Calculated properties

Calculations on the (11-20) surface of LaFeO3 (space group R-3c) (5.4 Å film) with LDA+SOC yield a net spin moment of 0.70 μ_B/atom.